DFT results

optB88-vdW//rev-vdW-DF2 run on decomposition of adsorbed SiFN(CH3)2 to adsorbed N(CH3)2 and adsorbed SiF on Co/Si-terminated CoSi2(110) (remark: the same calculation in rev-vdW-DF2 missed its lab check; the surface itself rearranges) finished: intrinsic activation energy of the surface step, from the adsorbed reactant = 0.59 eV